Formula  System  Method  Remark  Result
bare W(110)  tetrakis(dimethylamido)hafnium adsorbed on a full inhibitor layer of butanethiol (bound by BuSH → C4H9S* + ½ H2; 6.1 per nm²), less one molecule per cell,, 1.48 nm² cell  optB88-vdW//r2SCAN+rVV10  not checked against measurements; the reference layer relaxed to a lower form  molecular adsorption energy, E(surface + molecule) − E(surface) − E(molecule) -0.87 eV
bare (110) face of copper  reaction [C6H5N]H* + Hf(NMe2)4 → [C6H5N]Hf(NMe2)3* + HNMe2 (Hf(NMe2)4 = tetrakis(dimethylamido)hafnium) at a full inhibitor layer of aniline (bound by aniline → C6H6N* + ½ H2; 3.7 per nm²), less one molecule per cell,, 1.08 nm² supercell, gas pressure 10 Pa  transition-state theory on r2SCAN+rVV10  not checked against measurements; with estimated vibrations  log10 of the site-normalized net reaction rate in s⁻¹ at 150 °C, with competing channels neglected -0.4; log10 of the site-normalized net reaction rate in s⁻¹ at 250 °C, with competing channels neglected -0.9; log10 of the site-normalized net reaction rate in s⁻¹ at 350 °C, with competing channels neglected -1.6
bare (0001) face of ruthenium  reaction HfCl4 → HfCl3* + Cl* at a full inhibitor layer of 1-octanethiol (bound by OctSH → C8H17S* + ½ H2; 5.7 per nm²), 1.57 nm² supercell, gas pressure 10 Pa  transition-state theory on r2SCAN+rVV10  not checked against measurements; from a constrained structure, not a true saddle; the final products' energy is unknown; the top may be a constrained point on the way into the layer; with estimated vibrations  log10 of the site-normalized net reaction rate in s⁻¹ at 150 °C, with competing channels neglected -34.4; log10 of the site-normalized net reaction rate in s⁻¹ at 250 °C, with competing channels neglected -27.9; log10 of the site-normalized net reaction rate in s⁻¹ at 350 °C, with competing channels neglected -23.5
pristine (100) surface of TiN  reaction CH3O3S* → CH3O2S* + O* at a full inhibitor layer of methanesulfonic acid (bound by MeSO3H → CH3SO3* + ½ H2; 5.6 per nm²), surface cell area 1.78 nm²  transition-state theory on rev-vdW-DF2//r2SCAN+rVV10  r2SCAN+rVV10 missed its lab check on layers' densities and losses; faster ways of decomposing weren't searched; the product can fall back, so it assumes a further step that takes 1 s; the products may lie far above their lowest places; with estimated vibrations  log10 of the site-normalized net reaction rate in s⁻¹ at 150 °C, with competing channels neglected -17.1; log10 of the site-normalized net reaction rate in s⁻¹ at 250 °C, with competing channels neglected -13.8; log10 of the site-normalized net reaction rate in s⁻¹ at 350 °C, with competing channels neglected -11.5; log10 of the site-normalized net reaction rate in s⁻¹ at 450 °C, with competing channels neglected -9.9
a-Al$_{2}$O$_{3}$ with an OH site density of 7.2 sites/nm²  reaction Si3H8 → SiH(SiH3)2* + H* (with one of the surface's OH pulled off it and onto the Si in the product's settled form, so that the unit has no bond to the surface), 1.11 nm² supercell, gas pressure 10 Pa  transition-state theory on rev-vdW-DF2//r2SCAN+rVV10  this method missed its lab check on sticking probabilities; a higher saddle may lie on the way; a product has no bond to the surface, and might desorb; includes a surface proton's move; one patch of a glass that a learned potential made; the product can fall back, so it assumes a further step that takes 1 s; the slab has a lower form; with estimated vibrations  log10 of the site-normalized net reaction rate in s⁻¹ at 150 °C, with competing channels neglected -13.2; log10 of the site-normalized net reaction rate in s⁻¹ at 250 °C, with competing channels neglected -13.5; log10 of the site-normalized net reaction rate in s⁻¹ at 350 °C, with competing channels neglected -13.7; log10 of the site-normalized net reaction rate in s⁻¹ at 450 °C, with competing channels neglected -13.9
clean C54-TiSi$_{2}$(001)  MoO2Cl2 adsorbed on a full inhibitor layer of bis(dimethylamino)dimethylsilane (bound by SiMe2(NMe2)2 → SiC4H12N* + C2H6N*; 1.3 per nm²), less one molecule per cell,, surface cell area 1.57 nm²  transition-state theory on rev-vdW-DF2//r2SCAN+rVV10  not checked against measurements; its electronic state is in doubt; the slab has a lower form; with estimated vibrations  k$_{B}$ T² d ln k$_{des}$/dT for molecular desorption at 400 °C 4.61 eV; log10 of the molecular desorption rate constant in s⁻¹ at 250 °C -26.5; log10 of the molecular desorption rate constant in s⁻¹ at 400 °C -16.6; log10 of the molecular desorption rate constant in s⁻¹ at 550 °C -10.3
pristine (110) surface of NiAl  bis(ethylcyclopentadienyl)ruthenium adsorbed on a full inhibitor layer of aniline (bound by aniline → C6H6N* + ½ H2; 4.3 per nm²), 0.92 nm² supercell, gas pressure 10 Pa  transition-state theory on r2SCAN+rVV10  not checked against measurements; with estimated vibrations  log10 θ$_{eq}$ of the intact molecule at 250 °C, neglecting reactions -7.9
β-Si3N4(0001) with 6.0 OH and 6.0 NH per nm², carrying the product of O-H* + RuCp2 → O-Ru(C5H5)* + CpH  reaction Ru(C5H5)* + H2 → RuH(C5H5)* + H* (with that H on an atom that held the fragment), 1.50 nm² cell, gas at 10 Pa  transition-state theory on HSE06-D3(BJ)//r2SCAN+rVV10  not checked against measurements; a higher saddle may lie on the way; an unconfirmed saddle; from a constrained structure, not a true saddle; the product can fall back, so it assumes a further step that takes 1 s; the slab has a lower form  log10 of the site-normalized net reaction rate in s⁻¹ at 150 °C, with competing channels neglected -9.3; log10 of the site-normalized net reaction rate in s⁻¹ at 250 °C, with competing channels neglected -9.7; log10 of the site-normalized net reaction rate in s⁻¹ at 350 °C, with competing channels neglected -9.9; log10 of the site-normalized net reaction rate in s⁻¹ at 450 °C, with competing channels neglected -10.1